{"formula": "AlH(CH3)F adsorbed on Al-terminated RuAl(100)", "xc": "r²SCAN+rVV10//rev-vdW-DF2", "remark": "the same calculation in rev-vdW-DF2 missed its lab check", "energy of adsorption (negative = exothermic) [eV]": -2.64, "formation energy w.r.t. Al(s) + CH4(g) + HF(g) + H2(g) [eV]": -2.81}
{"formula": "gaseous SiI2", "xc": "PBE0-D3(BJ)", "Si–I distance [Å]": 2.48}